Simulation summary

Sc$_3$MoN$_4$ (space group P2/c) was studied in HSE03, where its electronic density of states near the Fermi level (within about 0.4 eV) equals 0.134 states/eV per atom.